Computed values

At the r²SCAN level, the point defect Co_Ni in Heusler LiNi₂Ge (sublattice concentration 1/16) shows an electronic DOS in a window of about ±0.4 eV centered on the Fermi energy of 0.577 states/eV per atom.